DFT results

first transition state in the aqueous cleavage of the Si-O bond of Si(OH)2-O in the ring Si(OH)2O(SiH2O)4 (a cluster model of SiO2) by HF with H3O⁺, 3 further explicit waters, etchant at 1 mol/L, its parts already together, associative path; at this point: Si-F forms and H transfer
functional: ωB97M-V/SMD//B3LYP-D4
Si-O Wiberg bond order (bond to the leaving group): 0.64
intrinsic atomic orbital charge on the central Si: 1.92 e
intrinsic atomic orbital charge on the leaving O: -1.03 e
Si-F Wiberg bond order (forming bond): 0.21

third intermediate in the aqueous cleavage of the Si-O bond of Si(OSiH3)(OH)2-OSiH3 (a cluster model of SiO2) by HF, 4 further explicit waters, etchant at 1 mol/L, associative path; at this point: adduct
functional: ωB97M-V/SMD//B3LYP-D4
Si-O Wiberg bond order (bond to the leaving group): 0.39
intrinsic atomic orbital charge on the central Si: 1.92 e
intrinsic atomic orbital charge on the leaving O: -0.86 e
Si-F Wiberg bond order (new bond): 0.52

SiO2 model cluster Si(OH)2F-OSi(OH)3 at the third transition state of its silicon–oxygen bond cleavage by H2SO4 in aqueous medium, 3 further explicit waters, etchant at 1 mol/L, its parts already together, associative path; at this point: Si-O breaks
functional: ωB97M-V/SMD//B3LYP-D4
Si-O Wiberg bond order (bond to the leaving group): 0.19
intrinsic atomic orbital charge on the central Si: 1.97 e
intrinsic atomic orbital charge on the leaving O: -0.87 e

second transition state in the aqueous cleavage of the Si-O bond of SiH3-OH by HF2⁻, 3 further explicit waters, etchant at 1 mol/L, associative path; at this point: 2 H transfers
functional: ωB97M-V/SMD//B3LYP-D4
Si-O Wiberg bond order (bond to the leaving group): 0.46
intrinsic atomic orbital charge on the central Si: 1.05 e
intrinsic atomic orbital charge on the leaving O: -0.84 e

the third transition state in the aqueous cleavage of the Si-O bond of SiF3-OAs(OH)2 (a cluster model of arsenic-doped oxide) by OH⁻, 3 further explicit waters, etchant at 1 mol/L, associative path; at this point: 3 H transfers
functional: ωB97M-V/SMD//B3LYP-D4
Si-O Wiberg bond order (bond to the leaving group): 0.50
intrinsic atomic orbital charge on the central Si: 1.90 e
intrinsic atomic orbital charge on the leaving O: -0.91 e

the second transition state in the aqueous cleavage of the Si-O bond of Si(NHSiH3)(OSiH3)(OH)-OSiH3 (a cluster model of silicon oxynitride) by HF, 3 further explicit waters, etchant at 1 mol/L, associative path; at this point: H transfer
functional: ωB97M-V/SMD//B3LYP-D4
Si-O Wiberg bond order (bond to the leaving group): 0.66
intrinsic atomic orbital charge on the central Si: 1.86 e
intrinsic atomic orbital charge on the leaving O: -1.01 e

third transition state in the aqueous cleavage of the Si-O bond of Si(OH)F2-OSiH3 (a cluster model of SiO2) by water (helped by H2PO4⁻), 3 further explicit waters, etchant at 1 mol/L, associative path; at this point: H transfer
functional: ωB97M-V/SMD//B3LYP-D4
Si-O Wiberg bond order (bond to the leaving group): 0.42
intrinsic atomic orbital charge on the central Si: 1.96 e
intrinsic atomic orbital charge on the leaving O: -0.91 e

first transition state in the aqueous cleavage of the Si-O bond of Si(CH3)(OH)2-OSiH3 (a cluster model of a low-k organosilicate) by HF with H3PO4, 3 further explicit waters, etchant at 1 mol/L, its parts already together, associative path; at this point: Si-F forms and H transfer
functional: ωB97M-V/SMD//B3LYP-D4
Si-O Wiberg bond order (bond to the leaving group): 0.64
intrinsic atomic orbital charge on the central Si: 1.81 e
intrinsic atomic orbital charge on the leaving O: -1.03 e
Si-F Wiberg bond order (forming bond): 0.22

the first transition state in the aqueous cleavage of the Si-O bond of Si(OSi(OH)3)(OH)2-OSi(OH)3 (a cluster model of SiO2) by OH⁻, 3 further explicit waters, etchant at 1 mol/L, associative path; at this point: Si-O forms and H transfer
functional: ωB97M-V/SMD//B3LYP-D4
Si-O Wiberg bond order (bond to the leaving group): 0.68
intrinsic atomic orbital charge on the central Si: 1.88 e
intrinsic atomic orbital charge on the leaving O: -1.03 e
Si-O Wiberg bond order (forming bond): 0.38

the intermediate in the aqueous cleavage of the Si-O bond of Si(CH3)-O at a corner of the cage Si4O6, whose other corners bear H (a cluster model of a low-k organosilicate) by OH⁻, 3 further explicit waters, etchant at 1 mol/L, associative path; at this point: adduct
functional: ωB97M-V/SMD//B3LYP-D4
Si-O Wiberg bond order (bond to the leaving group): 0.41
intrinsic atomic orbital charge on the central Si: 1.73 e
intrinsic atomic orbital charge on the leaving O: -1.03 e

first transition state in the aqueous cleavage of the Si-O bond of Si(OH)3-OH by HCl, 3 further explicit waters, etchant at 1 mol/L, its parts already together, associative path; at this point: Si-Cl forms and 2 H transfers
functional: ωB97M-V/SMD//B3LYP-D4
Si-O Wiberg bond order (bond to the leaving group): 0.52
intrinsic atomic orbital charge on the central Si: 1.86 e
intrinsic atomic orbital charge on the leaving O: -0.73 e
Si-Cl Wiberg bond order (forming bond): 0.30

second transition state of HF-aided water attack on the SiO2 model cluster Si(OSiH3)(OH)2-OSiH3 in aqueous solution (Si–O cleavage pathway), 3 further explicit waters, etchant at 1 mol/L, associative path; at this point: 3 H transfers
functional: ωB97M-V/SMD//B3LYP-D4
Si-O Wiberg bond order (bond to the leaving group): 0.66
intrinsic atomic orbital charge on the central Si: 1.87 e
intrinsic atomic orbital charge on the leaving O: -1.01 e